Formula	Space group	Functional	DOS within ~0.2 eV of E$_{F}$ [states/eV per atom]	Average Fermi velocity [10⁵ m/s]
rock-salt vanadium carbide	Fm$\bar{3}$m, no. 225	WC	0.545	4.809